Computed values

crystal & space group & system & method & remark & calculated band gap E_g [eV] \\
\hline
Pb2MgGeS4 & Pmm2 & - & HSE & - & 0.50 \\
C8H4N2Se2 & P2_1/c, monoclinic & - & HSE06+D3 & - & 3.72 \\
CrCoGe & P63/mmc & - & PBEsol+SOC & - & 0.00 \\
Sc3SiN2 & P63/mmc & at 6 GPa & GGA-PBEsol & - & 0.00 \\
Pb2CuWO6 & C2/m, monoclinic & - & GGA-PBEsol & - & 0.00 \\
Al5NPAs3 & R3m, rhombohedral & at 1.5 GPa & HSE & - & 0.62 \\
CuAgBiF8 & Cm & -2.25% uniaxial strain along [100], other dimensions held & HSE & doubtful: the k-points may have missed a band edge, or a crossing of bands & 1.54 \\
Ti3FeS6 & R-3 & - & r²SCAN & - & 0.00 \\